{"compound": "BaSrHg2O4", "space_group": "R3m", "method": "HSEsol", "formation enthalpy [eV atom⁻¹]": -1.7}
{"compound": "Nb₂Co₃Ni", "space_group": "P6₃/mmc", "system": "nonmagnetic calculation", "method": "r2SCAN", "formation enthalpy [eV atom⁻¹]": 0.0}